Simulation summary

PBE+D3(BJ) gives P substituting for S (site 5 of 5) in Sn4S7Se (space group Pm) (7.14% P) (remark: doubtful: the moment doesn't fit the electron count, so bands are partly filled on this k-mesh) a calculated widest gap near the Fermi level of 0.578 eV and a calculated gap between filled and empty levels of 0.000 eV.